Calculated properties

Q: What does PBEsol+DMFT give for NbCoNiAl (F-43m) (biaxially strained by -0.5% in the (001) plane)?
A: The calculated band gap is 0.00 eV.

Q: What does BLYP give for PbSnMgTe3 (Imm2) ((100) biaxial strain, ε_∥ = +3%, ε_⊥ = 0)?
A: The calculated band gap is 0.17 eV.

Task: estimate the DFT (PBEsol) result for SrCdS2O8 (R-3).
Answer: lowest optical phonon at the zone centre (negative if imaginary) 72.10 cm⁻¹

Q: What does HISS+SOC give for ordered LaNiSn0.5Si0.5As (P4mm)?
A: The calculated band gap is 0.00 eV.

Q: What does PET-MAD-S 1.6+D3(BJ) (machine-learned potential) give for Sc2Bi2Sb2Te9 (Cm) (at 1 GPa)?
A: The volume is 31.6 Å³ per atom.

Q: What does SevenNet-0 (machine-learned potential) give for Ti5BSn3 (P6_3/mcm)?
A: The lowest optical phonon at the zone centre (negative if imaginary) is -208.0 cm⁻¹.

Task: estimate the HSE06 hybrid DFT result for ordered Ga0.25Al0.75P0.5As0.5 (Amm2) (biaxially strained by -2.4% in the (010) plane).
Answer: volume 21.0 Å³ per atom

Task: estimate the HSE06 hybrid DFT result for Ca2MgS3 (P-3m1).
Answer: electron effective mass 0.41 electron masses

Q: What does HSE06+D3(BJ) give for C7H5Br2NO2 (P-1) (+2% uniaxial strain along [010], other dimensions held)?
A: The calculated band gap is 3.69 eV.

Q: What does mBJ give for PbMn2F6 (P-31m)?
A: The electron effective mass is 0.81 electron masses.

Q: What does MACE-MPA-0 (machine-learned potential) give for Co2CuPtTi2Si6 (Pm) (remark: without LO-TO splitting)?
A: The highest zone-center phonon is 395 cm⁻¹.

Task: estimate the r2SCAN meta-GGA result for Ir2PtNiSi4 (Amm2).
Answer: density of states within about 0.2 eV of the Fermi level 0.275 states/eV per atom